First-principles data

| Formula | Case | Method | Remark | Result |
|---|---|---|---|---|
| methylated amorphous SiO2 (a model of SiOCH), with 2.8 Si-CH3 and 1.4 OH per nm² | reaction Ru(C6H6)(chd) → Ru(C6H6)* + chd (with further changes of bonds; Ru(C6H6)(chd) = (benzene)(1,3-cyclohexadiene)ruthenium), 1.45 nm² cell, gas at 10 Pa | transition-state theory on optB88-vdW//r²SCAN+rVV10 | r2SCAN+rVV10 missed its lab check on sticking probabilities; a lower path may exist; one patch of a glass that a learned potential made; other bonds change too; the slab may have a lower form; with estimated vibrations | log10 of the first-order rate constant for reaction of the adsorbed species, in s⁻¹, at 250 °C -6.1 |
| bare W(110) | reaction HfCl4 → HfCl3* + Cl* at a full inhibitor layer of acetic acid (bound by AcOH → C2H3O2* + ½ H2; 7.4 per nm²), less one molecule per cell,, 1.48 nm² cell, gas at 10 Pa | transition-state theory on optB88-vdW//r²SCAN+rVV10 | not checked against measurements; the inhibitors move aside, over an unknown barrier; with estimated vibrations | log10 of the first-order rate constant for reaction of the adsorbed species, in s⁻¹, at 250 °C -11.7 |
| amorphous HfO<sub>2</sub> surface bearing 6.7 OH groups per nm² | reaction HfCl4 → HfCl3* + Cl* at a full inhibitor layer of butylphosphonic acid (bound by BuPO3H2 + OH* → PC4H10O3* + H2O; 3.3 per nm²), 1.19 nm² slab cell, gas phase at 10 Pa | transition-state theory on ωB97M-V//r²SCAN+rVV10 | not checked against measurements; a lower path may exist; from a constrained structure, not a true saddle; one patch of a glass that a learned potential made; the top may be a constrained point on the way into the layer; with estimated vibrations | log10 of the first-order rate constant for reaction of the adsorbed species, in s⁻¹, at 250 °C 0.9 |
| amorphous Ta<sub>2</sub>O<sub>5</sub> surface bearing 4.7 OH groups per nm² | reaction [C4H9S]* + HfCl4 → Cl* + [C4H9S]HfCl3* at a full inhibitor layer of butanethiol (bound by BuSH + OH* → C4H9S* + H2O; 3.1 per nm²), less one molecule per cell,, 1.27 nm² slab cell, gas phase at 10 Pa | transition-state theory on ωB97M-V//r²SCAN+rVV10 | not checked against measurements; an unconfirmed saddle; one patch of a glass that a learned potential made; the slab has a lower form; with estimated vibrations | log10 of the first-order rate constant for reaction of the adsorbed species, in s⁻¹, at 250 °C 5.2 |
| bare Cu(111) | reaction [C2H5S]* + Ru(EtCp)2 → EtCp* + [C2H5S]Ru(EtCp) (Ru(EtCp)2 = bis(ethylcyclopentadienyl)ruthenium) at a full inhibitor layer of ethanethiol (bound by EtSH → C2H5S* + ½ H2; 6.1 per nm²), less one molecule per cell,, 1.48 nm² cell, gas at 10 Pa | transition-state theory on rev-vdW-DF2//r²SCAN+rVV10 | not checked against measurements; a lower path may exist; from a constrained structure, not a true saddle; with estimated vibrations | log10 of the first-order rate constant for reaction of the adsorbed species, in s⁻¹, at 250 °C -25.0 |
| amorphous Si<sub>3</sub>N<sub>4</sub> with surface densities of 4.3 NH<sub>2</sub> and 4.3 NH per nm² | reaction [C5H9O2]* + HfCl4 → Cl* + [C5H9O2]HfCl3 at a full inhibitor layer of pivalic acid (bound by tBuCOOH + NH2* → C5H9O2* + NH3; 3.4 per nm²), less one molecule per cell,, 1.16 nm² slab cell, gas phase at 10 Pa | transition-state theory on HSE06-D3(BJ)//r²SCAN+rVV10 | not checked against measurements; an unconfirmed saddle; its edge-sharing tetrahedra may be unusually reactive; one patch of a glass that a learned potential made; the slab has a lower form; with estimated vibrations | log10 of the first-order rate constant for reaction of the adsorbed species, in s⁻¹, at 250 °C -6.3 |
| bare Mo(110) | reaction Mo(PhEt)2 → Mo(PhEt)* + PhEt* (Mo(PhEt)2 = bis(ethylbenzene)molybdenum) at a full inhibitor layer of aniline (bound by aniline → C6H6N* + ½ H2; 2.6 per nm²), 1.54 nm² cell, gas at 10 Pa | transition-state theory on optB88-vdW//r²SCAN+rVV10 | not checked against measurements; from a constrained structure, not a true saddle; its electronic state is in doubt; the inhibitors move aside, over an unknown barrier; with estimated vibrations | log10 of the first-order rate constant for reaction of the adsorbed species, in s⁻¹, at 250 °C -44.2 |
| clean TiN(100) | reaction [C2H5O]* + Ru(EtCp)(dmpd) → dmpd* + [C2H5O]Ru(EtCp) (Ru(EtCp)(dmpd) = (2,4-dimethylpentadienyl)(ethylcyclopentadienyl)ruthenium) at a full inhibitor layer of ethanol (bound by EtOH → C2H5O* + ½ H2; 6.7 per nm²), less one molecule per cell,, 1.78 nm² slab cell, gas phase at 10 Pa | transition-state theory on rev-vdW-DF2//r²SCAN+rVV10 | not checked against measurements; from a constrained structure, not a true saddle; with estimated vibrations | log10 of the first-order rate constant for reaction of the adsorbed species, in s⁻¹, at 250 °C -43.3 |
| amorphous Al<sub>2</sub>O<sub>3</sub> surface bearing 7.2 OH groups per nm² | reaction [C2F3O2]* + MoO2Cl2 → Cl* + [C2F3O2]MoO2Cl* at a full inhibitor layer of CF3COOH (bound by CF3COOH + OH* → C2O2F3* + H2O; 3.6 per nm²), less one molecule per cell,, 1.11 nm² slab cell, gas phase at 10 Pa | transition-state theory on rev-vdW-DF2//r²SCAN+rVV10 | not checked against measurements; one patch of a glass that a learned potential made; the slab has a lower form; with estimated vibrations | log10 of the first-order rate constant for reaction of the adsorbed species, in s⁻¹, at 400 °C 0.9 |
| native oxide of molybdenum, modeled as amorphous MoO<sub>3</sub> with 4.1 OH per nm² | reaction Ru(C6H6)(chd) → Ru(C6H6)* + chd (Ru(C6H6)(chd) = (benzene)(1,3-cyclohexadiene)ruthenium), 1.46 nm² slab cell, gas phase at 10 Pa | transition-state theory on rev-vdW-DF2//r²SCAN+rVV10 | this method missed its lab check on sticking probabilities; a lower path may exist; an upper limit; from a constrained structure, not a true saddle; one patch of a glass that a learned potential made; with estimated vibrations | log10 of the first-order rate constant for reaction of the adsorbed species, in s⁻¹, at 250 °C -3.3 |
| Si(100)-(2×1), with one H on each dimer atom | reaction PCl3 → PCl2* + Cl* (opening one of the surface's Si-Si bonds), 1.18 nm² cell, gas at 10 Pa | transition-state theory on rev-vdW-DF2//r²SCAN+rVV10 | this method missed its lab check on sticking probabilities; with estimated vibrations | log10 of the first-order rate constant for reaction of the adsorbed species, in s⁻¹, at 250 °C -2.4 |
| bare ruthenium(0001) | reaction [C4H9S]* + Ru(EtCp)2 → EtCp* + [C4H9S]Ru(EtCp) (Ru(EtCp)2 = bis(ethylcyclopentadienyl)ruthenium) at a full inhibitor layer of butanethiol (bound by BuSH → C4H9S* + ½ H2; 5.7 per nm²), 1.57 nm² slab cell, gas phase at 10 Pa | transition-state theory on optB88-vdW//r²SCAN+rVV10 | not checked against measurements; from a constrained structure, not a true saddle; with estimated vibrations | log10 of the first-order rate constant for reaction of the adsorbed species, in s⁻¹, at 250 °C -68.6 |
| hydroxylated monoclinic ZrO2(-111), with 4.5 bridging OH per nm² | reaction MoO2Cl2 → MoO2Cl* + Cl*, 1.33 nm² cell, gas at 10 Pa | transition-state theory on rev-vdW-DF2//r²SCAN+rVV10 | this method missed its lab check on sticking probabilities; includes a rearrangement of the surface; other bonds change too; with estimated vibrations | log10 of the first-order rate constant for reaction of the adsorbed species, in s⁻¹, at 250 °C 7.7 |